DFT results

[PBEsol with spin–orbit coupling] Bi2SbTe (R-3m): free-carrier plasma frequency = 6.9 eV, r.m.s. band velocity at the Fermi level = 1.10 ×10⁶ m/s, total density of states at E_F (spin up + spin down) = 0.49 per eV per atom, electron–phonon coupling constant λ = 0.74, λ_tr = 0.86, energy below which phonons contribute 50% of the transport coupling constant λ_tr = 8.9 meV